According to PBE0-D3(BJ)//ωB97X-D3(BJ), the abstraction AlH(CH3)2(g) + CH3(g) → Al(CH3)2(g) + CH4(g) (remark: the same calculation in ωB97M-V missed its lab check on activation energies) has an activation enthalpy at 298 K (from separated reactants, doublet path) of -9.9 kJ/mol.